DFT results

crystal; case; theory; result
m-hafnium oxide; substitutional scandium on the hafnium site next to substitutional magnesium on the hafnium site, q = -1; r2SCAN meta-GGA; "Bader charge of one O atom 3.0 Å from the defect center (higher value of the 2 types at that distance) -1.31 e; Bader charge of one O atom 3.1 Å from the defect center (lower value of the 2 types at that distance) -1.35 e; Bader charge of one O atom 3.1 Å from the defect center (higher value of the 2 types at that distance) -0.77 e; Q_O (Bader, single atom at r = 3.2 Å from the defect centre) -1.32 e; Q_O (Bader, single atom at r = 3.8 Å from the defect centre) -1.35 e; Q_O (Bader, single atom at r = 3.9 Å from the defect centre) -1.37 e"
monoclinic zirconia; substitutional niobium on the zirconium site next to substitutional hafnium on the zirconium site, q = +1; r2SCAN meta-GGA; "Q_O (Bader, single atom at r = 0.9 Å from the defect centre) -1.34 e; Q_O (Bader, single atom at r = 2.1 Å from the defect centre) -1.23 e; Q_O (Bader, single atom at r = 2.2 Å from the defect centre) -1.30 e; Q_O (Bader, single atom at r = 2.4 Å from the defect centre) -1.26 e; Q_O (Bader, single atom at r = 2.7 Å from the defect centre) -1.30 e; average Bader charge of 3 O atoms 2.9 Å from the defect center -1.34 e"